First-principles data

Q: What does r2SCAN give for the (150) face of LaMnSi2 (space group Cmcm, no. 63) (top layer Mn, then Si)?
A: The surface energy is 1.01 J m⁻².

Q: What does r2SCAN give for the (10-14) face of AgBiS2 (silver bismuth sulphide) (space group R-3m, no. 166) (top layer AgBiS2, then AgBiS2)?
A: The surface energy is 0.31 J m⁻².

Q: What does r2SCAN+U give for the (110) face of MgNiO2 (space group P4/mmm, no. 123) (top layer MgNiO2, then MgNiO2)?
A: The surface energy is 1.12 J m⁻².

Q: What does r2SCAN give for the (001) face of FeGa5 (space group I4/mcm, no. 140) (top layer a half layer of Ga, then 2 Ga)?
A: The surface energy is 0.97 J m⁻².

Q: What does r2SCAN give for the (010) face of CsNbB2O6 (space group Pmn21, no. 31) (top layer O, then Cs and Nb)?
A: The surface energy is 0.36 J m⁻².

Task: estimate the r2SCAN result for the (100) face of ScHf2Fe3 (space group P4/mmm, no. 123) (top layer a half layer of Fe, then ScHf2).
Answer: surface energy 2.87 J m⁻²

Task: estimate the r2SCAN result for the (001) surface of Sr2Pd (space group Pnma) (ending in Sr over Pd, Sr and Sr).
Answer: surface energy 0.38 J m⁻²

Task: estimate the r2SCAN result for the (0001) face of C40 moly disilicide (top layer MoSi2, then MoSi2).
Answer: surface energy 2.11 J m⁻²

Task: estimate the r2SCAN result for the (10-11) surface of Ni3In2S2 (space group R-3m) (ending in half a plane of NiIn over S).
Answer: surface energy 1.01 J m⁻²

Q: What does r2SCAN give for the (101) face of La2RhAl4Ge2 (space group I4/mmm, no. 139) (top layer Al, then Ge)?
A: The surface energy is 1.27 J m⁻².

Q: What does r2SCAN give for the (011) face of Ba2Ca(HPO4)2(H2PO4)2 (space group P21/c, no. 14) (top layer BaHO2, then HO)?
A: The surface energy is 0.42 J m⁻².

Task: estimate the r2SCAN+U result for the (10-10) face of BaNiF6 (barium hexafluoronickelate(IV)) (space group R-3m, no. 166) (top layer F (out of 3 F), then 2 F (out of 3 F) and BaNi).
Answer: surface energy 0.34 J m⁻²

Task: estimate the r2SCAN result for the (112) face of SrAl4 (space group I4/mmm, no. 139) (top layer Al, then SrAl2).
Answer: surface energy 0.78 J m⁻²

Task: estimate the r2SCAN result for the (011) face of Ba3Sb2O6 (space group P-1, no. 2) (top layer Sb, then Ba).
Answer: surface energy 0.31 J m⁻²

Task: estimate the r2SCAN+rVV10 result for the (01-12) face of Bi3In3S8 (space group R-3m, no. 166) (top layer a half layer of Bi2S2, then S).
Answer: surface energy 0.31 J m⁻²

Task: estimate the r2SCAN result for the (101) face of CaCo2Ge2 (space group I4/mmm, no. 139) (top layer Ge, then Co).
Answer: surface energy 1.56 J m⁻²

Q: What does r2SCAN give for the (013) face of Ba2CaF6 (space group Immm, no. 71) (top layer F, then 2 F)?
A: The surface energy is 0.37 J m⁻².

Task: estimate the r2SCAN result for the (100) face of PbZr3O7 (space group P21/m, no. 11) (top layer O, then ZrO).
Answer: surface energy 1.22 J m⁻²

Q: What does r2SCAN give for the (100) face of Ca2Pt6B (space group Fm-3m, no. 225) (top layer a half layer of Ca2Pt2, then Pt4B)?
A: The surface energy is 1.88 J m⁻².

Task: estimate the r2SCAN result for the (10-11) face of Na2MgPb (space group P63/mmc, no. 194) (top layer Na, then NaMg).
Answer: surface energy 0.52 J m⁻²

Q: What does r2SCAN give for the (101) face of La2BiCuS5 (space group Pnma, no. 62) (top layer LaS, then Bi)?
A: The surface energy is 0.58 J m⁻².

Task: estimate the r2SCAN result for the (001) surface of MnGaAl (space group P42/mmc) (ending in half a plane of Mn over GaAl).
Answer: surface energy 1.74 J m⁻²

Q: What does r2SCAN+rVV10 give for the (001) face of CuSeO4·5H2O (space group P-1, no. 2) (top layer a half layer of Cu, then O)?
A: The surface energy is 0.43 J m⁻².

Q: What does r2SCAN give for the (010) face of Cu2BS3 (space group Cc, no. 9) (top layer BS2, then Cu)?
A: The surface energy is 0.44 J m⁻².